Simulation summary

triclinic Zr3La4O12 (P1), self-trapped hole polaron; r2SCAN meta-GGA; trapping energy 1.03 eV; level above valence band 2.35 eV; distortion energy 1.32 eV
tetragonal ordered Mg0.5Cd0.25Zn0.25Se (I-42m), V_{Mg} defect, under the most favorable growth conditions for the defect; r2SCAN+rVV10 with HSE06 band edges (remark: further charges may be stable); formation energy with Fermi level at valence band top (charge +4) 1.90 eV; formation energy with Fermi level at valence band top (charge +3) 1.34 eV; formation energy with Fermi level at valence band top (charge +2) 1.25 eV; formation energy with Fermi level at valence band top (charge 0) 2.42 eV; formation energy with Fermi level at valence band top (charge -1) 3.07 eV; formation energy with Fermi level at valence band top (charge -2) 4.62 eV
orthorhombic Si2N2O (disilicon dinitride oxide) (Cmc2_1), P_{Si}–P_{Si} pair; r2SCAN meta-GGA; binding energy (positive if they attract) (P_Si(+1) + P_Si(+1) → P_Si–P_Si(+2)) -0.85 eV; binding energy (positive if they attract) (P_Si(-1) + P_Si(+1) → P_Si–P_Si(0)) 1.87 eV; binding energy (positive if they attract) (P_Si(-1) + P_Si(-1) → P_Si–P_Si(-2)) 0.27 eV
tetragonal ordered AgIn0.5Ga0.5Se2 (I-4); r2SCAN+rVV10 with HSE06 band edges; p type limit above valence band 0.00 eV; n type limit below conduction band 0.12 eV
2H-moly disulfide (P6_3/mmc), O_{S}–V_{S} pair; HSE06 hybrid DFT (remark: shallow levels aren't counted); highest stable charge 0 e; lowest stable charge -1 e
monoclinic ZrO2 (P21/c), Ca on Zr's site next to Y on Zr's site; r2SCAN meta-GGA (remark: the host may rearrange around Ca_Zr–Y_Zr(0); the host may rearrange around Ca_Zr–Y_Zr(-1)); transition level above valence band (0/-1) 0.22 eV
cubic ordered AlSb0.125As0.875 (F-43m), arsenic–antimony anti-site defect pair, charge: 0; r2SCAN meta-GGA; energy to exchange two nearby atoms -0.25 eV
wurtzite zinc monoxide (P6_3mc), Li_{Zn}–N_{O} pair; r2SCAN meta-GGA (remark: the host may rearrange around Li_Zn–N_O(+2)); transition level above valence band (+2/-1) 0.14 eV